Task: estimate the HSE06 result for a Pd-on-Rh substitution in L12 TaRh3 (No. 221) (1/24 substitution).
Answer: average DOS within approximately ±0.4 eV of the Fermi level 0.408 states/eV per atom

Q: What does OFR2 give for a neutral Nb vacancy (site 1 of 2) in monoclinic TiNbN2 (No. 10) (24 atoms/cell)?
A: The average DOS within approximately ±0.4 eV of the Fermi level is 0.377 states/eV per atom.

Q: What does HSE06+D3(BJ) give for a neutral Te-on-Cu antisite defect (11-fold site) in monoclinic Cu2Te (No. 12) (24 atoms/cell)?
A: The average DOS within approximately ±0.4 eV of the Fermi level is 0.199 states/eV per atom.

Task: estimate the HSE06 result for hexagonal Rh3Co7 (No. 187) (remark: doubtful: the cell isn't fully relaxed).
Answer: average DOS within approximately ±0.4 eV of the Fermi level 0.359 states/eV per atom, spin polarisation near the Fermi level -17.27 % and maximum atom-resolved spin moment 2.315 μB